Calculated properties

α-cristobalite SiO2(101) with 4.9 single silanols per nm², reaction O-SiMe3* + SiH2Cl2 → O-SiH2Cl* + SiMe3Cl (inhibitor's displacement; following O-H* + SiMe3(NMe2) → O-SiMe3* + HNMe2; the grafted Si is bonded to one O of the surface), 1.63 nm² cell; transition-state theory on r2SCAN+rVV10 (remark: not checked against measurements); log10 of the rate in s⁻¹ per unoccupied site for gas-phase reactant at 1 Torr crossing the barrier at 100 °C: -25.6; log10 of the rate in s⁻¹ per unoccupied site for gas-phase reactant at 1 Torr crossing the barrier at 200 °C: -20.3; log10 of the rate in s⁻¹ per unoccupied site for gas-phase reactant at 1 Torr crossing the barrier at 300 °C: -16.9; log10 of the rate in s⁻¹ per unoccupied site for gas-phase reactant at 1 Torr crossing the barrier at 400 °C: -14.4; common logarithm of the rate constant in s⁻¹ for the adsorbed reactant to cross the barrier at 100 °C: -19.3; common logarithm of the rate constant in s⁻¹ for the adsorbed reactant to cross the barrier at 200 °C: -13.0
InGaZnO<sub>4</sub> (amorphous, low density, 5.53 g/cm³), O atom (bonded to 1 In, 1 Ga and 1 Zn; 3.01 Å from the defect) at an O vacancy holding two H (charge 0; as two H on metals; the missing O was bonded to 1 In and 2 Ga; nearest metals Ga at 1.6 Å, In at 2.2 Å, Ga at 2.5 Å, Zn at 2.9 Å and Ga at 3.6 Å); LAK on r2SCAN geometries (remark: such values missed their lab check; a learned potential made the glass); electric quadrupole coupling constant C_Q of the O-17 nucleus: 4.52 MHz